Simulation summary

According to PBEsol, V2SbS (R3m, no. 160) (remark: without LO-TO splitting) has a top optical phonon of 409 cm⁻¹.
At the PET-OMat-S+D3(BJ) (machine-learned potential) level, Zr2Sn2PtS10 (P-3m1, no. 164) (at p = 1 GPa) (remark: without LO-TO splitting) shows a top optical phonon of 370 cm⁻¹.
At the PBEsol level, Ga2AlN3 (I-4m2, no. 119) (ε_biax = -1.5% in the (110) plane) (remark: without LO-TO splitting) shows a top optical phonon of 742 cm⁻¹.
According to PET-OMat-S (machine-learned potential), PdAuPtSn2 (P3m1, no. 156) (in the PdAuNiSn2 lattice) (remark: without LO-TO splitting) has a top optical phonon of 213 cm⁻¹.
At the r2SCAN level, K2HSeI (P21/m, no. 11) (remark: without LO-TO splitting) shows a top optical phonon of 2363 cm⁻¹.
At the HSE12s level, TiPtAg (I4mm, no. 107) (in the TiNiAg lattice) (remark: without LO-TO splitting) shows a top optical phonon of 287 cm⁻¹.
At the PBEsol level, MgZn2Se3 (Imm2, no. 44) (remark: without LO-TO splitting) shows a top optical phonon of 292 cm⁻¹.
At the PBEsol level, MgWS4 (P2/c, no. 13) (ε_biax = -3% in the (100) plane) (remark: without LO-TO splitting) shows a top optical phonon of 454 cm⁻¹.
According to PET-OMat-S (machine-learned potential), ordered Ga0.6Al0.4As0.2Sb0.8 (Imm2, no. 44) (uniaxially strained by +0.75% along [010]) (remark: without LO-TO splitting) has a top optical phonon of 331 cm⁻¹.
According to HSE06, Nb2FePtSn2 (I-42d, no. 122) (ε_biax = -1.5% in the (100) plane) (remark: without LO-TO splitting) has a top optical phonon of 287 cm⁻¹.
At the r2SCAN level, Hf2GeN (P63/mmc, no. 194) (ε_biax = +1.2% in the (0001) plane) (remark: without LO-TO splitting) shows a top optical phonon of 508 cm⁻¹.
At the PBEsol level, AgTaNbMo3 (Cmm2) (remark: without LO-TO splitting) shows a top optical phonon of 240 cm⁻¹.